Q: What does r2SCAN give for a Bi-for-Sn substitution in Pb2SnSSe2 (space group P-3m1) (substituted fraction x = 1/4)?
A: The lattice constant a is 4.314 Å, the lattice constant c is 10.40 Å, the mean distance from the doped site to its 6 nearest neighbours is 2.993 Å and the change in volume per atom is 0.384 %.

Q: What does r2SCAN give for a Mg-for-Ti substitution in Ti2PdZn (space group I4/mmm) (substituted fraction x = 1/18)?
A: The lattice constant a is 3.927 Å, the lattice constant c is 7.965 Å, the mean distance from the doped site to its 12 nearest neighbours is 2.815 Å and the change in volume per atom is 0.537 %.

Task: estimate the r2SCAN result for Sc4CoCu3 (space group P4/mmm).
Answer: lattice constant a 3.205 Å and lattice constant c 12.96 Å

Q: What does r2SCAN give for TiRu6Al5 (space group Cmmm)?
A: The lattice constant a is 4.243 Å, the lattice constant b is 12.69 Å, the lattice constant c is 5.998 Å, the density is 8.113 g/cm³, the mean distance to the nearest neighbour is 2.582 Å and the shortest distance between two atoms is 2.571 Å.

Task: estimate the r2SCAN result for a Te-for-Cl substitution in Cs2TaClBr5 (space group I4mm) (substituted fraction x = 1/4).
Answer: lattice constant a 7.674 Å, lattice constant c 10.86 Å, mean distance from the doped site to its nearest neighbour 2.560 Å and change in volume per atom 1.832 %

Task: estimate the r2SCAN+D3(BJ) result for a Sb-for-Nb substitution (site 1 of 2) in Nb2WMoS8 (space group Pm) (substituted fraction x = 1/4).
Answer: lattice constant a 5.763 Å, lattice constant b 3.296 Å, lattice constant c 12.20 Å, mean distance from the doped site to its 6 nearest neighbours 2.573 Å and change in volume per atom 3.204 %

Q: What does PBEsol give for PtNi2CuRu4 (space group P4mm)?
A: The lattice constant a is 2.623 Å, the lattice constant c is 14.70 Å, the density is 12.81 g/cm³, the mean distance to the nearest neighbour is 2.570 Å and the mean distance from Ni to its 12 nearest neighbours is 2.573 Å.

Q: What does r2SCAN give for a Ga-for-Sn substitution in Cu2CdSnS2Se2 (space group Fmm2) (substituted fraction x = 1/4)?
A: The lattice constant a is 7.997 Å, the lattice constant b is 8.038 Å, the lattice constant c is 11.16 Å, the mean distance from the doped site to its 4 nearest neighbours is 2.366 Å and the change in volume per atom is -1.687 %.